DFT results

crystal & space group & case & method & remark & result \\
\hline
amorphous gallium zinc oxide with an atomic Ga:Zn ratio of 1:1 & - & Zn atom (bonded to 4 O and 1 H; to 4 O without the defect; 1.79 Å from the defect) at interstitial H (charge -1; as H on metal; nearest metals Zn at 1.6 Å, Zn at 1.8 Å, Ga at 2.8 Å, Zn at 2.9 Å and Zn at 2.9 Å) & r²SCAN & not checked against measurements; a learned potential made the glass; usually not the lowest form at this charge; without the cell's charged background, about 0.2 eV higher per unit of positive charge; with the core hole its sign may differ & initial-state Zn 1s binding energy relative to the average for zinc in the defect-free film 0.03 eV; defect-induced initial-state shift in the Zn 1s binding energy of the same atom -0.14 eV \\
3C-CSi & F$\bar{4}$3m & silicon-vacancy-assisted migration of silicon-site tin, path: the lowest for long-range travel, charge +1 & DD-r2SCAN & not checked against measurements & ΔP$_{min}$, lowest principal value of the transition-state elastic dipole tensor less the orientational average of the ground-state one (P > 0 for expansion) 5.8 eV; intermediate principal value of the saddle-point elastic dipole tensor relative to the orientation-averaged ground state (positive = expansive) 15.5 eV; maximum eigenvalue of the elastic dipole difference P$_{saddle}$ − ⟨P$_{gs}$⟩, with ⟨ ⟩ the average over orientations (positive = expansive) 35.9 eV \\
Al$_{0.25}$Ga$_{0.75}$N/Si$_{3}$N$_{4}$ heterostructure formed on the polar surfaces of Al$_{0.25}$Ga$_{0.75}$N & - & N atom (bonded to 1 H at 1.01 Å, 1 Al at 1.91 Å and 2 Ga at 1.96 to 1.97 Å; bonded to the added H; 6.1 Å into the Al0.25Ga0.75N from the interface at the N face (000-1) of Al0.25Ga0.75N) at interstitial H (charge +1; 5.1 Å into the Al0.25Ga0.75N from the interface at the N face (000-1) of Al0.25Ga0.75N) in a stack & HSE06 ΔSCF & atoms' shifts narrowly missed their lab check; one small model of the interface & N 1s XPS chemical shift relative to the average binding energy inside defect-free Al$_{0.25}$Ga$_{0.75}$N 1.23 eV \\
a-In–Ga–Zn–O with cation ratio In:Ga:Zn = 2:3:1 & - & O atom (bonded to 2 Ga at 1.80 to 1.86 Å), defect-free quenched configuration #4 & LAK on r2SCAN geometries & such values missed their lab check; a learned potential made the glass & ¹⁷O C_Q -4.92 MHz \\